DFT results

Li2EuCd in #225
functional: r²SCAN
formation enthalpy: -0.1 eV/atom

Ni4GaGe in #26
functional: r²SCAN
modulus of elasticity in shear: 69.6 GPa
Young's modulus: 186 GPa

K3Fe4Cl12 in #1
functional: r2SCAN+U+rVV10
volume per atom: 24 Å3/atom

LiIn2AlF6 in #225
functional: HSE
calculated electronic band gap: 3.9 eV

YbP2O4Cl in #74
functional: r²SCAN
remark: the magnetic order is undecided
maximum on-site magnetic moment: 0.88 μB
spontaneous magnetization: 0.06 T
magnitude of the spin polarization at the Fermi level: 79 %
energy gain of the FM state over the most stable alternative spin configuration: 1 meV per magnetic atom

tellurium dioxide in #62
functional: r²SCAN
net spin moment: 0.0 Bohr magnetons per atom

UOF2 in Cmcm
functional: r²SCAN
theoretical density: 9.81 g/cm³
cohesive energy: 6.38 eV/atom

chromium antimonate in #65
functional: r2SCAN+U
volume per atom: 11 Å3/atom

BaCdGe in #194
functional: GGA-PBE
theoretical density: 5.71 g/cm³
energy above the lowest-energy combination of other phases: -31 meV per atom
cohesive energy: 2.61 eV/atom
DOS(EF): 0.13 per eV per atom

MnNbO4 in #109, transition: Curie
functional: LDA force theorem
θCW (magnetic force theorem): -280 K
measured: MnNbO4 (rutile, P42/mnm): Curie-Weiss temperature -60 K (fit 78 to 295 K, magnetic susceptibility)

Li4Cr2TcO7 in #1
functional: r2SCAN+rVV10
volume per atom: 9 Å3/atom

CsFeCrO4 in #82
functional: GGA-PBE
volume per atom: 20 Å3/atom

sodium cuprate(III) in #63
functional: r2SCAN+rVV10
B0: 60 GPa

AgCuV2Se4 in #82
functional: r2SCAN+rVV10
ferromagnetic stabilization energy at fixed geometry: 37.3 meV per magnetic atom
Δ(E_AFM − EFM) per +1% volumetric strain: -0.63 meV per magnetic atom
volume change on going from antiparallel to parallel spin order: -0.16 %
moment magnitude with parallel spin alignment relative to that with antiparallel alignment: 1.04

Ba2FeWO6 in #99
functional: HSE
formation enthalpy: -2.5 eV/atom

Co3Pt in #221
functional: r²SCAN
net spin moment: 1.6 Bohr magnetons per atom

YB3O6 in C2
functional: r²SCAN
calculated direct gap Eg^dir: 5.61 eV

silica in #217
functional: GW (G₀W₀@r2SCAN)
calculated electronic band gap: 9.8 eV
measured: SiO2 (hexagonal, P3121): band gap 8.9 eV (direct)

TlBiF6 in #187
functional: r²SCAN
theoretical density: 8.91 g/cm³
cohesive energy: 3.44 eV/atom

CaMnAs2 in #11
functional: GGA-PBE
formation enthalpy: -0.7 eV/atom

Rb2ZrSnS4 in #15
functional: r2SCAN+rVV10
volume per atom: 26 Å3/atom

NbReO6 in #11
functional: r2SCAN+rVV10
theoretical density: 5.85 g/cm³
energy above the lowest-energy combination of other phases: 62 meV per atom
cohesive energy: 6.13 eV/atom

Sr3MnO5 in P4/mmm
functional: r2SCAN+U
theoretical density: 5.30 g/cm³
energy above the lowest-energy combination of other phases: 5 meV per atom

vanadium(III) phosphate in #31
functional: r2SCAN+rVV10
net spin moment: 0.3 Bohr magnetons per atom